Calculated properties

Formula  Space group  Functional  Result
Ba2AmWO6  C2/m  r2SCAN+U  hole effective mass perpendicular to the ab plane 1.9 m₀; hole effective mass along the b axis 5.3 m₀
monoclinic Rb2Ba2UO6  C2/m  r2SCAN  hole band mass in a direction inclined at 13° to [100] 2.2 m₀; hole effective mass along the b axis 4.4 m₀; m_h* (13° from c*) 5.0 m₀
rhombohedral CuGaF6  R-3  r2SCAN  valence-band hole effective mass within the ab plane 18 m₀; hole effective mass along the c axis 8.2 m₀
trigonal CsIn3Br8  P-3m1  r2SCAN+rVV10  valence-band hole effective mass within the ab plane 2.8 m₀; hole effective mass along the c axis 6.9 m₀
monoclinic titanium pyrophosphate  P21/c  r2SCAN  hole effective mass along the b axis 4.6 m₀; hole band mass in a direction inclined at 6° to [100] 5.8 m₀; m_h* (6° from c*) 10 m₀
C6H7BrO4  P-1  r2SCAN+rVV10  hole mass 9° off the (010) normal 4.4 m₀; hole mass along an axis tilted 30° from [101] 11 m₀; hole mass along an axis tilted 6° from [10−1] 16 m₀
trigonal BaSrAl4O8  P-31m  r2SCAN  valence-band hole effective mass within the ab plane 4.1 m₀; hole effective mass along the c axis 10 m₀
C3H12N12O3  P-1  r2SCAN+rVV10  hole band mass in a direction inclined at 24° to [100] 10 m₀; hole mass along an axis tilted 6° from [101] 16 m₀
monoclinic C12H7N2O7Pr  Cc  r2SCAN+rVV10  hole effective mass along the b axis 5.4 m₀; hole band mass in a direction inclined at 4° to [001] 13 m₀; m_h at 4° to the (100) plane normal 46 m₀
C8H12Li2N2O13  P21/m  r2SCAN+rVV10  hole mass along an axis tilted 6° from [101] 7.0 m₀; hole mass along an axis tilted 22° from [10−1] 20 m₀; hole effective mass along the b axis 23 m₀
tetragonal sodium tetraselenide  I-42d  r2SCAN+rVV10  valence-band hole effective mass within the ab plane 7.5 m₀; hole effective mass along the c axis 4.7 m₀
orthorhombic Na2GaF5  Cmcm  r2SCAN  hole effective mass along the c axis 4.0 m₀; hole effective mass along the b axis 22 m₀
tetragonal Cs3WF8  I-42m  r2SCAN+U  valence-band hole effective mass within the ab plane 26 m₀
monoclinic Cs2Cu3F8  C2/m  r2SCAN  hole band mass in a direction inclined at 3° to [001] 40 m₀
triclinic Ni(H3PO4)2(H2PO4)2  P-1  r2SCAN+U+rVV10  hole band mass in a direction inclined at 6° to [100] 6.0 m₀; effective mass of holes at 10° to the b-axis 15 m₀; m_h* (5° from c*) 41 m₀
trigonal PbNiMo2O8  P-3m1  r2SCAN+U  valence-band hole effective mass within the ab plane 4.3 m₀; hole effective mass along the c axis 6.6 m₀
rhombohedral Ba4CaSe5  R-3m  r2SCAN+rVV10  valence-band hole effective mass within the ab plane 1.2 m₀; hole effective mass along the c axis 1.3 m₀
monoclinic Ru2O2F3  C2/c  r2SCAN  hole band mass in a direction inclined at 4° to [001] 0.60 m₀; hole effective mass along the b axis 9.8 m₀; m_h at 4° to the (100) plane normal 12 m₀
Ba3Sc2Bi4  C2/m  r2SCAN+rVV10  hole mass along an axis tilted 5° from [10−1] 0.57 m₀; hole effective mass along the b axis 0.98 m₀; hole mass along an axis tilted 20° from [101] 1.5 m₀
monoclinic Tl2Dy2NpS6  C2/m  r2SCAN+rVV10  hole band mass in a direction inclined at 3° to [001] 1.8 m₀; hole effective mass along the b axis 2.8 m₀; m_h at 3° to the (100) plane normal 3.1 m₀
monoclinic SnH5C2PO3  Cc  r2SCAN+rVV10  hole band mass in a direction inclined at 15° to [001] 2.3 m₀; m_h at 15° to the (100) plane normal 7.0 m₀; hole effective mass along the b axis 16 m₀
orthorhombic Na2PbUF8  Pmmm  r2SCAN+U  hole effective mass along the b axis 24 m₀
α-sodium hydroxide  Cmcm  r2SCAN+rVV10  hole effective mass along the c axis 0.94 m₀; hole mass along the a-axis 5.8 m₀; hole effective mass along the b axis 6.4 m₀
ScHfWO6  P42nm  r2SCAN+U  valence-band hole effective mass within the ab plane 14 m₀; hole effective mass along the c axis 22 m₀
monoclinic LiCa2BiSe4  P2/m  r2SCAN+rVV10  hole effective mass along the b axis 0.65 m₀; hole mass along an axis tilted 6° from [101] 0.79 m₀; hole mass along an axis tilted 6° from [10−1] 1.8 m₀
rhombohedral RbErSeS  R3m  r2SCAN+rVV10  valence-band hole effective mass within the ab plane 0.55 m₀; hole effective mass along the c axis 4.4 m₀
orthorhombic SrHgGeSe4  Ama2  r2SCAN+rVV10  hole effective mass along the b axis 0.32 m₀; hole effective mass along the c axis 0.91 m₀; hole mass along the a-axis 2.4 m₀
monoclinic C5H9NO  P21/c  r2SCAN+rVV10  m_h at 16° to the (100) plane normal 2.1 m₀; hole effective mass along the b axis 12 m₀; hole band mass in a direction inclined at 16° to [001] 17 m₀
monoclinic PbZr3O7  P21/m  r2SCAN  hole effective mass along the b axis 1.2 m₀; hole mass along the a-axis 2.1 m₀
monoclinic Ca5UN4  C2/m  r2SCAN  hole mass along the a-axis 3.1 m₀; hole effective mass along the b axis 5.5 m₀; hole effective mass perpendicular to the ab plane 26 m₀
K2Au2ThTe4  C2/m  r2SCAN+rVV10  hole effective mass along the b axis 0.17 m₀; hole band mass in a direction inclined at 4° to [100] 1.2 m₀; m_h* (4° from c*) 14 m₀
BaCaCdAs2  Cmc21  r2SCAN+rVV10  hole effective mass along the c axis 0.32 m₀; hole mass along the a-axis 0.51 m₀; hole effective mass along the b axis 0.88 m₀